GGA-PBEsol predicts that In5AlN3As3 [P3m1] has a heat of formation of 0.05 eV atom⁻¹.